Task: estimate the r2SCAN result for Cs3K [Fm-3m].
Answer: density 1.686 g/cm^3, average nearest-neighbor distance 5.193 Å, unit-cell parameter a 11.99 Å, average distance from Cs to its 8 nearest neighbors 5.193 Å and average distance from K to its 8 nearest neighbors 5.193 Å

Q: What does PBEsol give for HfZrTi2O8 [Pm]?
A: The density is 3.718 g/cm^3, the average nearest-neighbor distance is 1.893 Å, the unit-cell parameter a is 6.130 Å, the unit cell dimension b is 3.851 Å, the lattice parameter c is 9.336 Å and the lattice angle β of the conventional cell is 90.03 °.